First-principles data

formula & space group & case & theory & remark & result \\
\hline
CuAl2 & I4/mcm & dissolved Mn, rich limits set by the pure elements or spontaneous vacancies, ignoring other compounds & r²SCAN & this method missed its lab check; this route is in doubt & activation energy for Al-vacancy-mediated diffusion at equilibrium under Cu-rich conditions, referenced to the most stable site 1.66 eV; activation energy for Al-vacancy-mediated diffusion at equilibrium under Al-rich conditions, referenced to the most stable site 2.11 eV \\
NiAl & Pm-3m & Mn in solid solution, Δμ_i ≤ 0 and vacancy E_f ≥ 0 as the only bounds on the rich limits, no limits from other compounds & PBEsol on r2SCAN geometries & the same calculation in r2SCAN missed its lab check & activation energy for Al-vacancy-mediated diffusion at equilibrium under Ni-rich conditions, referenced to the most stable site 3.18 eV; activation energy for Al-vacancy-mediated diffusion at equilibrium under Al-rich conditions, referenced to the most stable site 5.19 eV \\
TiAl3 & I4/mmm & La in solid solution, Δμ_i ≤ 0 and vacancy E_f ≥ 0 as the only bounds on the rich limits, no limits from other compounds & PBEsol on r2SCAN geometries & the same calculation in r2SCAN missed its lab check & activation energy for Al-vacancy-mediated diffusion at equilibrium under Ti-rich conditions, referenced to the most stable site 2.70 eV; activation energy for Al-vacancy-mediated diffusion at equilibrium under Al-rich conditions, referenced to the most stable site 4.59 eV \\
Al3Sc & Pm-3m & dissolved In, rich limits set by the pure elements or spontaneous vacancies, ignoring other compounds & RPBE on r2SCAN geometries & the same calculation in r2SCAN missed its lab check & activation energy for Al-vacancy-mediated diffusion at equilibrium under Al-rich conditions, referenced to the most stable site 2.16 eV; activation energy for Al-vacancy-mediated diffusion at equilibrium under Sc-rich conditions, referenced to the most stable site 1.58 eV \\
RuAl & Pm-3m & Ni in solid solution, Δμ_i ≤ 0 and vacancy E_f ≥ 0 as the only bounds on the rich limits, no limits from other compounds & optB86b-vdW on r2SCAN geometries & the same calculation in r2SCAN missed its lab check; this route is in doubt & activation energy for Al-vacancy-mediated diffusion at equilibrium under Ru-rich conditions, referenced to the most stable site 6.27 eV; activation energy for Al-vacancy-mediated diffusion at equilibrium under Al-rich conditions, referenced to the most stable site 10.04 eV \\